Simulation summary

At the PBEsol ΔSCF on r2SCAN+rVV10 geometries level, a surface Cu atom (bonded to 9 Cu, and to N of the adsorbate; 0.1 Å above the adsorbate-free surface's top heavy atom) beside intact adsorbed SiH2(NMe2)2 on Cu(111) (clean surface) (adsorbate coverage of 1.14 per nm²) (remark: its lab check passed, but had no case like this) shows a core-level Cu 2p3/2 binding energy (from the Fermi level, calibrated to one measured line) of 932.59 eV and a core-level Cu 2p3/2 binding-energy shift (relative to the substrate's own line) of -0.22 eV.